First-principles data

SiF3NH2 + NH3 → SiF2(NH2)2 + HF TS (protolysis, gas phase), singlet path by ωB97X-D3(BJ) -> distance between the Si and F atoms of the bond being broken 2.17 Å, Si-F Mayer bond order (breaking bond) 0.38, distance between the H and N atoms of the bond being broken 1.24 Å, H-N Mayer bond order (breaking bond) 0.51, incipient Si–N bond distance 1.81 Å, Mayer bond order of the incipient Si···N bond 0.92
an intermediate of the gas-phase ligand exchange RuF5 + SiH2I2 → RuF4I + SiH2FI, quartet, with both the old and the new bonds by ωB97X-D3(BJ) -> separation of the silicon and fluorine atoms between which the reaction forms a bond 1.64 Å, Mayer bond order of the Si–F bond formed in the reaction 0.91
second transition state in the aqueous cleavage of the Si-F bond of Si(OH)3-F by water, 1 further explicit water, in pure water, associative path; at this point: Si-F breaks and 2 H transfers by B3LYP-D4/C-PCM -> silicon–fluorine separation along the bond to the leaving group 2.022 Å, imag. freq. (abs. value) 192 cm^-1
the reactant complex of the gas-phase protolysis SiF(OH)3 + H2O → Si(OH)4 + HF, singlet by ωB97X-D3(BJ) -> r_Si–F (bond cleaved in the reaction) 1.59 Å, Mayer bond order of the Si–F bond broken in the reaction 1.14, r_H–O (bond cleaved in the reaction) 0.97 Å, Mayer bond order of the H–O bond broken in the reaction 0.98, separation of the silicon and oxygen atoms between which the reaction forms a bond 3.43 Å, Mayer bond order of the Si–O bond formed in the reaction 0.03
transition state of the gas-phase ligand exchange InF3 + Si(CH3)3(N(CH3)2) → In(N(CH3)2)F2 + SiF(CH3)3, singlet path by ωB97X-D3(BJ) -> incipient Si–F bond distance 1.86 Å, Mayer bond order of the incipient Si···F bond 0.59